Computed values

With HSE06 hybrid DFT, we obtain for O vacancy decorated with 2 H atoms near the amorphous SiO₂/amorphous InGaZnO₄ interface (depth in a-SiO₂ = 1.6 Å, relative to interface 1) (remark: one site in one model; includes a wider rearrangement of the stack; its depth differs with its charge; not checked against measurements) a binding energy, positive = bound, referenced to 2 separate H interstitial atoms 4.1 Å into the amorphous SiO₂, at E_F = E_C(a-InGaZnO₄) of 1.77 eV.